DFT results

(010) CdHg2Se5Zn2 surface (Imm2), 6.3-Å-thick slab; HISS; calculated smallest direct gap: 2.034 eV
(100) Cu3Ni surface (I4/mmm), 3.6-Å-thick slab; WC; work function: 4.9 eV
WMo2S6, Sc substituting for W in a sheet, 1 in 4; hybrid DFT (HSE06); work function: 6.1 eV
AuC2Cr4Ga (P-6m2); hybrid DFT (HSE06); density of states within about 0.2 eV of the Fermi level: 0.572 states/eV per atom
Pd2Si4TiZr (Pm); DFT (r2SCAN); lattice constant a: 4.846 Å; lattice constant b: 3.707 Å; lattice constant c: 6.976 Å; β of the conventional cell: 90.27 °
(100) AsRuSb surface (P21/c), 10.8-Å-thick slab; HISS+SOC; calculated band gap: 0.0 eV
BaCuS2 (P4/mmm); SevenNet-0 (machine-learned potential); elastic constant C44: 20.89 GPa; Poisson's ratio (Hill average): 0.319; longitudinal speed of sound in a polycrystal: 4.159 km/s; transverse speed of sound in a polycrystal: 2.143 km/s; elastic Debye temperature: 245.4 K
BaSbTl (P63mc); DFT (r2SCAN); energy of formation: -0.8 eV/atom
AlCV2 MAX phase, neutral carbon antisite on the aluminum site (C_Al), 32-site supercell; DFT (r2SCAN); mean outward shift of the defect site's first shell of neighbours: -0.061 Å; largest shift of a host atom: 0.127 Å
rhombohedral Bi2Te3 (R-3m), selenium-for-tellurium substitution (Se_Te) (6-fold site), 1 of 21 replaced; DD-r2SCANH; calculated widest gap near the Fermi level: 0.798 eV; calculated gap between filled and empty levels: 0.798 eV; vs measured: undoped Bi2Te3 (trigonal, R-3m): band gap = 0.13 eV
Hf2Se7TeTi2 (Pm); DFT-LDA; density of states within about 0.4 eV of the Fermi level: 0.350 states/eV per atom
orthorhombic Pt3Si, copper-for-platinum substitution (Cu_Pt) (site 2 of 2), 1 of 24 replaced; r2SCAN+rVV10; density of states within about 0.4 eV of the Fermi level: 0.301 states/eV per atom
La4Pt4MgIn (P4/m); DFT-LDA; volume: 23 Å³/atom
(110) AuIn3Zr4 surface (P4/mmm), 6.6-Å-thick slab; DFT (r2SCAN); surface energy: 1.4 J/m2
(11-20) Ag2NaSe2Tl surface (P-3m1), 11.1-Å-thick slab; DFT (PBEsol); electron affinity: 4.1 eV
Co3Ge4Y2Zn (C222), lutetium-for-yttrium substitution (Lu_Y), 1 of 6 replaced; PET-OMat-S (machine-learned potential); substitution energy: 0.3 eV